With RPBE at r²SCAN's lattice, we obtain for C on O's site next to Si on Hf's site in HfZrO4 (Pc) (polar orthorhombic phase, Hf and Zr in alternate (001) planes, charge +2, at a 4-fold site of O, C1 symmetry) an interatomic distance d_C–O from the defect C, averaged over 2 adjacent O atoms of 1.474 Å and an interatomic distance d_Si–O from the defect Si, averaged over 2 adjacent O atoms of 1.743 Å.